DFT results

The etch step (*O)2Si(OH)2 + HCl(g) → (*O)SiCl(OH)2 + *OH (HCl breaking the Si-O back bond) on amorphous SiO2 surface with 4.1 OH nm⁻² (1.45 nm² cell, Si site starting with 1.60, 1.63, 1.64 and 1.64 Å bonds to O) was studied in r²SCAN+rVV10 (remark: one patch of a glass that a learned potential made; one site of one small amorphous model; the surface is metastable, as it has a lower form), where its Bader charge of the reacting O atom at the transition state equals -1.49 e, its Bader charge of the reacting Si atom at the transition state equals 3.25 e, its Bader charge of the reacting Cl atom at the transition state equals -0.75 e and its Bader charge of the reacting H atom at the transition state equals 0.64 e.